Calculated properties

monoclinic hafnium oxide [P21/c], point defect Ir_Hf, charge +2, spin 3/2, about C1 symmetry, nucleus: O with 1 Ir at 1.93 Å and 2 Hf at 2.13 Å, 1.93 Å from the atom with the most spin by r2SCAN on HSE06 geometries (remark: the ground state is unsure; in a test radical the isotropic part was over 25% off the all-electron value) → isotropic ¹⁷O hyperfine constant A_iso -7.00 MHz, anisotropic ¹⁷O hyperfine coupling constant b (A∥ = a + 2b) -6.22 MHz